First-principles data

HSE06 run on 1T-HfS2 in P-3m1, interstitial Fe finished: distance from the Fe atom to its nearest neighbour, S (charge +2) = 2.52 Å, distance from the Fe atom to its nearest neighbour, S (charge +1) = 2.52 Å, distance from the Fe atom to its nearest neighbour, S (charge 0) = 2.27 Å